First-principles data

According to r2SCAN+rVV10, a free-standing (-101) film of 16 cation layers cut from monoclinic (P21/c) ZrO2 (bare) (remark: not checked against measurements; the k-mesh can miss a band edge) has an electron affinity (from the bulk band edge, mean of both faces) of 2.41 eV.